When Si0.5Ge0.5(100), with OH on each dimer's Si and H on its Ge, on alternate sides of the row, after replacing 1.6 OH per nm² by F (1.23 nm² cell) is calculated with r2SCAN+rVV10 (remark: from a provisional projection; one random arrangement of the alloy), the ICOHP_avg of unbroken back bonds to Ge and Si (pre-modification, surface Si that bonds to 1 added F) is -5.38 eV and the mean ICOHP of the unbroken Si–Ge and Si–Si backbonds after surface modification (surface Si bound to 1 of the added F atoms) is -5.46 eV.